Within r2SCAN with spin–orbit coupling, Rb2Se3 (space group Cmc21) is found to have an energy separation of the spin-split valence bands of 14 meV and a CB spin splitting of 0.00 meV.